DFT results

DFT-LDA gives a 5-layer MoS<sub>2</sub> slab with the stacking sequence AbA BcB AbA BaB AcA (sites lettered from the bottom, anions in capitals) (remark: not checked against measurements) a VBM relative to the vacuum level above of -5.475 eV and a CBM vs. vacuum (top surface) of -4.675 eV.
r²SCAN+rVV10 predicts that the reaction Et* + H* → C2H6 (ligand's removal by adsorbed hydrogen; following C2H6 → Et* + H*) on bare Ir(111) facet (1.02 nm² cell) (remark: not checked against measurements) has a barrier height of 0.67 eV and a ΔE‡_rev (adsorbed products) of 0.55 eV.
HSE06 on r²SCAN geometries gives an O atom (bonded to 2 In and 2 Zn at 1.90 to 2.20 Å) in a-InGaZnO<sub>4</sub> at a low density of 4.75 g/cm³ (defect-free, quenched sample 3) (remark: such values missed their lab check; a learned potential made the glass) an electric quadrupole coupling constant C_Q of the O-17 nucleus of 1.38 MHz.
TASK on r²SCAN geometries predicts that Si (Fd-3m) substitutionally doped with 1.5×10²¹ cm⁻³ Pb (3.12 at.%) (periodic array of neutral dopants, at the undoped r2SCAN lattice, no spin-orbit coupling) (remark: not checked against measurements) has a ΔE<sub>VBM</sub> (doped minus undoped, host cores aligned) of 0.119 eV, a valence-band-edge spectral weight after doping of 92 %, a Pb share of the VB edge of 8.8 %, a ΔE<sub>C</sub> on doping (host-core aligned) of -0.021 eV, a CBM spectral weight of 94 % and a Pb character at the bottom of the conduction band of 6.4 %.
r²SCAN+rVV10 predicts that the reaction Ga* + 3 F* + 2 NH3(g) → Ga vacancy + GaF3(NH3)2(g) at a top Ga atom (originally bonded to 5 F) on 5-coordinated surface site of GaF<sub>3</sub> (01-12) (2.01 nm² cell) (remark: not checked against measurements) has an overall reaction energy, normalized per atom removed of 2.01 eV.
ωB97M-V/SMD//B3LYP-D4 predicts that the third intermediate in the aqueous cleavage of the Si-O bond of SiF3-OPO(OH)2 (a cluster model of phosphosilicate glass) by HF (3 further explicit waters, etchant at 1 mol/L, associative path; at this point: adduct) has a Wiberg bond index of the Si–O bond to the leaving group of 0.33, an IAO net charge q(Si) of the central atom of 2.01 e and an IAO atomic charge on the departing O atom of -0.84 e.
transition-state theory on rev-vdW-DF2//r²SCAN+rVV10 gives the etch step (*Ge)3GeH + H2O(g) + H2O(g) → (*Ge)3Ge(OH) + H2(g) + H2O(g) (H2O replacing H, with a second H2O as the proton's relay) on Ge(111) with a single hydrogen atom chemisorbed on each first-layer germanium atom (1.25 nm² cell) (remark: r2SCAN+rVV10 missed its lab check on barriers) a log10 of the elementary-step rate constant in s⁻¹ from the adsorbed state at T = 25 °C of -11.6, a log10 of the elementary-step rate constant in s⁻¹ from the adsorbed state at T = 250 °C of -2.4 and a log10 of the elementary-step rate constant in s⁻¹ from the adsorbed state at T = 600 °C of 2.4.
HSE06 (partly with r²SCAN force constants) + T-matrix and Boltzmann transport predicts that Sb on the Ga site (Sb<sub>Ga</sub>) in zinc-blende GaAs (space group F-43m) (charge +2, no free-carrier scattering, 1e20 defects/cm³) (remark: the same calculation in r2SCAN missed its lab check on dopants that give free carriers; the defect's scattering is probably a little low; the change in the bonds probably reaches beyond the atoms calculated; from a small supercell, whose images affect the defect strongly) has an average inverse relaxation time for phonon-defect scattering at 0.5 THz of 0.011 ns⁻¹, an average inverse relaxation time for phonon-defect scattering at 1 THz of 0.22 ns⁻¹, an average inverse relaxation time for phonon-defect scattering at 1.5 THz of 1.6 ns⁻¹, an average inverse relaxation time for phonon-defect scattering at 2 THz of 13 ns⁻¹, an average inverse relaxation time for phonon-defect scattering at 3 THz of 23 ns⁻¹ and an average inverse relaxation time for phonon-defect scattering at 4 THz of 9.6 ns⁻¹.
r²SCAN+rVV10 gives HCl-adsorbed hydroxylated hexagonal La<sub>2</sub>O<sub>3</sub>(0001) (5.0 HCl nm⁻², rearranged OH termination) (1.20 nm² cell) (remark: a rebuilt layer, which a real surface needn't reach; from a provisional projection) a mean ICOHP of the intact O–La back bonds before modification, for surface O bonded to 1 H of the added atoms of -3.16 eV and a final-state average ICOHP of the unbroken back bonds to La of surface O atoms having 1 added H neighbors of -2.11 eV.
rev-vdW-DF2 predicts that Ti(0001) with one Ti atom 4.5 Å below the surface replaced by Al (remark: magnetic, but relaxed without spin) has a height h of Al above the top atoms of the bare surface of -4.50 Å, an off-centre displacement of the aluminum atom of 0.02 Å, an Al–Ti NN distance of 2.83 Å, a Bader charge on Al of -1.11 e and a maximum displacement of the host atoms of 0.08 Å.
ωB97X-D3(BJ) predicts that gaseous InF3(SMe2)⁺ (doublet, in loosely held pieces, cation of: (dimethyl sulfide)trifluoroindium) has a Hirshfeld charge of the indium atom of 1.03 e, an algebraically smallest Hirshfeld charge of an individual fluorine atom of -0.31 e, a highest net charge on an individual fluorine atom from Hirshfeld population analysis of -0.28 e, an integrated spin density on the In atom (Hirshfeld partitioning) of 0.01, a lowest Hirshfeld spin population on a single F atom of 0.00 and a max. Hirshfeld spin on any one F atom of 0.06.
ωB97X-D3(BJ) gives the homogeneous gas reaction MoO<sub>2</sub>Br<sub>2</sub> + H<sub>2</sub> → Mo(OH)<sub>2</sub>Br<sub>2</sub> (addition route) a Δ<sub>r</sub>S(298 K, 1 bar) of -88.6 J/(mol K) and a zero-point vibrational energy contribution to the heat of reaction of 25.4 kJ mol⁻¹.
ωB97M-V/SMD//B3LYP-D4 with no outer waters gives Ce(C<sub>6</sub>H<sub>4</sub>O<sub>2</sub>)(H<sub>2</sub>O)<sub>7</sub>⁺ (aq) (tricapped trigonal prismatic, doublet, ligand bound by 2 phenolic O; ligand, in any protonation state: catecholate) an E(HOMO) of -7.257 eV, a LUMO level (possibly a diffuse orbital) of 0.335 eV, a continuum solvation energy of -415.5 kJ mol⁻¹ and a μ (center-of-mass origin) of 19.87 D.
ωB97M-V//ωB97X-D3(BJ) predicts that the ligand redistribution TiF<sub>4</sub>(g) + Zn(C<sub>2</sub>H<sub>5</sub>)<sub>2</sub>(g) → Ti(C<sub>2</sub>H<sub>5</sub>)F<sub>3</sub>(g) + Zn(C<sub>2</sub>H<sub>5</sub>)F(g) has an Eckart transmission coefficient for the highest-energy transition state at 100 °C of 1, an Eckart transmission coefficient for the highest-energy transition state at 200 °C of 1, an Eckart transmission coefficient for the highest-energy transition state at 300 °C of 1 and an Eckart transmission coefficient for the highest-energy transition state at 400 °C of 1.
ωB97M-V//ωB97X-D3(BJ) gives the gas-phase dissociative ionization e⁻ + SnMe(vinyl) → SnMe + C2H3⁺ + 2 e⁻ (remark: not checked against measurements) a thermochemical threshold E<sub>th</sub>(0 K) of 11.23 eV.
ωB97X-D3(BJ) gives the gas-phase abstraction MoCl5 + H → MoCl4 + HCl a Hirshfeld charge of Mo in the first product of 0.61 e, a H-Cl bond length in the second product (bond formed by the reaction) of 1.28 Å and a MBO of the newly formed H–Cl bond in product 2 of 0.99.
RPBE ΔSCF on r²SCAN+rVV10 geometries predicts that an O atom (in ClMoO2; bonded to Mo, and to Pt of the surface) of the adsorbed product of the step MoO2Cl2 → MoO2Cl* + Cl* on bare (111)-oriented platinum surface (coverage 0.94 per nm²) (remark: its lab check passed, but had no case like this; the program warned about the relaxation's electronic state; the product may have lower forms) has an O 1s core-level binding energy relative to E<sub>F</sub> (calibrated against one experimental peak) of 529.84 eV.
r2SCAN meta-GGA predicts that N in an interstitial position (N<sub>i</sub>) in Ni-Al compound NiAl (space group Pm-3m) has a ΔV<sub>rel</sub>, 216-site supercell of 9.0 Å3, a separation between the defect atom and its nearest Ni neighbour of 1.85 Å and a Q<sub>Bader</sub>(N), defect atom of -2.29 e.
r²SCAN+rVV10//rev-vdW-DF2 gives MoO(acac)(ad) → Mo(acac)(ad) + O(ad) on molybdenum (111) (acac: acetylacetonate) (remark: the same calculation in rev-vdW-DF2 missed its lab check) an E<sub>TS</sub> − E<sub>IS</sub>, with the adsorbed reactant as initial state of 1.01 eV.
ωB97M(2)//PBE0-D3(BJ) gives the gas-phase reaction Sc(MeCp)3 + H2O → Sc(MeCp)2(OH) + MeCpH (remark: not checked against measurements; the reactants first form a complex; the barrier from the reactants' complex may be much higher) an enthalpy of activation at 298 K (one step, relative to separated reactants) of -15.2 kJ mol⁻¹.
rev-vdW-DF2 predicts that the band of the bend of NH bonded to three Al (the 4th highest in wavenumber of 4 such; one mode per cell) at the reacting site after the step N-H* + SiMe3(NMe2) → N-SiMe3* + HNMe2 on AlN(10-10) with all Al on-top sites singly occupied by NH<sub>2</sub> and all N on-top sites by H (0.9 nm² cell) (remark: the product may have lower forms) has a vibrational frequency in the harmonic approximation of 876 cm^-1.
ωB97M-V/C-PCM//B3LYP-D4 with no outer waters and a literature proton hydration energy gives the acid dissociation [Cr(HO<sub>2</sub>)(H<sub>2</sub>O)<sub>5</sub>]²⁺ ⇌ [Cr(HO<sub>2</sub>)(OH)(H<sub>2</sub>O)<sub>4</sub>]⁺ + H⁺ in water (ligand, in any protonation state: peroxide) (remark: the same calculation in ωB97M-V/SMD missed its lab check) an ionisation constant pKa at 25 °C of -4.3.
r²SCAN + T-matrix and Boltzmann transport predicts that Co on the Si site (Co<sub>Si</sub>) in 4H-SiC (4H polytype, hexagonal (h) Si site, charge +1, no free-carrier scattering, 1e20 defects/cm³, averaged over directions) (remark: this method missed its lab check on dopants that give free carriers; the defect's scattering is probably a little low) has a drop in κ<sub>lat</sub> at T = 300 K of 45 % and a 1/κ<sub>defective</sub> − 1/κ<sub>pristine</sub> at 300 K of 1.9 m K/kW.
PBE0-D3(BJ)//ωB97X-D3(BJ) predicts that the process OsH<sub>4</sub>(g) + e⁻ → OsH<sub>3</sub>(g) + H⁺(g) + 2e⁻ (remark: not checked against measurements) has a thermochemical threshold E<sub>th</sub>(0 K) of 16.52 eV.